First-principles data

* the reaction Hdmpd* → dmpd* + H* on Ru(10-15), Hdmpd: 2,4-dimethyl-1,3-pentadiene, dmpd: 2,4-dimethylpentadienyl: harmonic transition-state theory on optB88-vdW//rev-vdW-DF2 (remark: the same calculation in rev-vdW-DF2 missed its lab check on barriers) decadic logarithm of the forward rate coefficient in s⁻¹ at 200 °C 10.7, decadic logarithm of the forward rate coefficient in s⁻¹ at 300 °C 11.0, decadic logarithm of the forward rate coefficient in s⁻¹ at 400 °C 11.2, log10 of the reverse rate constant in s⁻¹ at 300 °C, per site at unit coverages 5.3, log10 of the probability of reaction per surface impingement from the gas at 300 °C 0.0
* hydroxylated α-Al2O3(0001) surface (15.3 bridging OH nm⁻²), reaction O-H* + RuCp2 → O-Ru(C5H5)* + CpH (first ligand exchange), periodic surface cell, 1.37 nm²: ωB97M-V//r²SCAN+rVV10 (remark: not checked against measurements) E_ads before reaction (negative = bound) -0.88 eV, E(separated products) − E(separated reactants) 1.73 eV, reaction energy from separated reactants to separated products, best site found 1.47 eV, reaction energy from separated reactants to adsorbed products, before desorption 2.70 eV